First-principles data

| compound | symmetry | case | functional | remark | result |
|---|---|---|---|---|---|
| low-cristobalite SiO$_2$(101) (single-silanol coverage: 4.9 nm⁻²) | - | band of the O-H stretch of weakly hydrogen-bonded OH bonded to Si (the higher in wavenumber of 2 such; 3 modes per cell) at the reacting site before the step O-H* + HfCp2Cl2 → O-Hf(C5H5)2Cl* + HCl, 1.6 nm² cell | DFT-PBEsol | not checked against measurements | IR intensity per cell with the field normal to the surface 3.2 km/mol |
| shorted capacitor of tetragonal (P42/nmc) ZrO2 (100) between RuAl(110) electrodes | - | 8 cation planes thick, clamped to the polar phase's lattice, pseudocubic indices, fourfold axis in the plane along the polar phase's long axis, CsCl-type RuAl strained to fit the film, abrupt single-domain model | PBEsol on r2SCAN+rVV10 geometries | not checked against measurements | E(capacitor) − E(same capacitor, polar film) 29 meV per formula unit; combined interface and field term in the energy relative to the polar-film capacitor -0.07 J m-2 |
| monoclinic HfO2 | P21/c | Al on Hf's site next to interstitial Cu, charge +1, spin 1/2, about C1 symmetry, nucleus: Cu with 5 O at 1.90 to 2.30 Å, 1 Al at 2.49 Å and 1 Hf at 2.69 Å, part of the defect and with the most spin | PBEsol on HSE06 geometries | transition-metal guests' couplings missed their lab check; the orbital term is left out, and may be large | anisotropic part (A∥ − A$_{iso}$)/2 of the ⁶³Cu hyperfine interaction -208 MHz |
| 3C-SiC | - | Pt$_{Si}$, 3C polytype, charge +1, spin 1/2, about C1 symmetry, nucleus: Pt with 4 C at 2.01 to 2.03 Å, part of the defect and with the most spin | r2SCAN on HSE06 geometries | transition-metal guests' couplings missed their lab check; much of the isotropic part may be the PAW potential's error; the orbital term is left out, and may be large; in a test radical the isotropic part was over 25% off the all-electron value | A$_{iso}$(¹⁹⁵Pt) -487 MHz |
| interstitial H near the interface of GeO2 on Ge(001) | - | 0.3 Å into the amorphous GeO2 from interface 2, bonded to 1 O at charge +1, bonded to 1 Ge at charge -1 | DFT-HSE06 | one site in one model; one charge is only metastable; its rebonding leaves an atom further out short of a bond; this method missed its lab check | Fermi level above the amorphous GeO$_2$ VBM at which charge states +1 and -1 have equal formation energy 4.15 eV; E$_{CBM}$(a-GeO$_2$) − ε(+1/-1) 1.04 eV |
| perfect crystal of hcp Ru | - | pulled normal to (20-21) at 0 K with the lateral lattice held and no shear, in its smallest cell, which allows no slip, tension positive | DFT-PBEsol | - | σ$_n$ at ε = 30% 44.5 GPa |
| β-Si3N4 | P63/m | Ag on Si's site, charge -1, spin 1, about Cs symmetry, nucleus: Ag with 4 N at 2.02 to 2.08 Å, part of the defect and with the most spin | DD-PBE0 on HSE06 geometries | - | integrated spin magnetization in the atom's Voronoi volume 0.636 electrons |
| 2H-WS$_2$ | #194 | C$_{S}$–C$_{S}$ complex, 2H polytype, at the measured lattice, charge 0, D3h symmetry, local vibrational mode: the 4th highest of 5, shared by the defect's C and C | DFT-r2SCAN | - | harm. freq. 545 cm⁻¹; harmonic frequency with both ¹²C atoms of the defect replaced by ¹³C 526 cm⁻¹ |
| H-terminated Ge(111) (one H per top Ge atom) with 2.4 H per nm² replaced by Br | - | 1.25 nm² cell | HSE06//r2SCAN+rVV10 | r2SCAN+rVV10 missed its lab check on level shifts | vacuum-level shift ΔE$_{vac}$ from the unmodified surface, with the slab-interior potential as reference 0.80 eV |
| diffusion of the pair of substitutional As and a vacancy on Si sites in bulk C11b WSi2 | - | - | DFT-PBEsol | not checked against measurements | migration barrier E$_m$ 0.99 eV |
| a single Co adatom on Al(111) with Ga in a quarter of its top layer | - | - | r2SCAN+rVV10 | functionals disagree on its spin; the added element's arrangement is assumed | closest Ga separation at the diffusion saddle point (lowest-barrier hop) 2.35 Å; saddle-point height over the outermost atom of the clean surface, lowest-energy hopping path 1.55 Å; magnitude of the adatom's Hirshfeld magnetic moment (spin only) at the easiest hop's transition state 1.97 μ_B |
| sapphire (Al$_2$O$_3$) | - | F$_{O}$–Hf$_{Al}$ complex, in its lowest form at each charge | DD-r2SCAN | the supercell may bias an open shell's anisotropy; not checked against measurements | biaxial strain coefficient of the formation energy ((001) plane, tensile strain positive) in charge state -1, Fermi energy at the valence-band maximum -548 meV/%; rate of change of the formation energy with uniaxial-stress tensile strain along [100], q = -1, Fermi energy at the valence band edge, lowest value over orientations -233 meV/%; strain coefficient of the formation energy (tension positive) for uniaxial loading along [100] with free lateral relaxation, most positive over orientations, charge -1, Fermi level at E$_V$ -126 meV/% |